DFT results

Crystal & Symmetry & Case & Theory & Remark & Result \\
\hline
the reaction SiH3CH3* → CH3* + SiH3* on Si-terminated TaSi2(10-12) precovered with 7.9 CH3O per nm² & - & 1.53 nm² cell & r2SCAN+rVV10//rev-vdW-DF2 & the same calculation in rev-vdW-DF2 missed its lab check on clean surfaces' barriers; the layer has a lower arrangement that the search missed; the barrier may be too high, as the path starts above the reactants' lowest state; the surface itself rearranges; counts from the reactant's rearranged layer; the top may be too high, as its layer is in a higher form than the reactant's; the search may have missed a lower arrangement of the layer; may include a further rebuilding of the surface; the clean surface's value is doubtful; it binds differently on the clean surface & ΔETS relative to the clean surface (gas-phase reference for both) 3.06 eV \\
TiAl3 & I4/mmm & Cr migration by the vacancy mechanism, starting from Cr on Al's site and a vacancy of Al, whose lowest pair has Cr moved to Ti's site & optB86b-vdW on r2SCAN geometries & not checked against measurements; an upper bound; activation energies built on it missed their lab check & Em in the (001) plane 1.10 eV; upper limit on the migration energy for diffusion in all three dimensions 1.37 eV; highest transition-state energy among the impurity hops, referenced to the ground-state impurity–vacancy complex 0.85 eV \\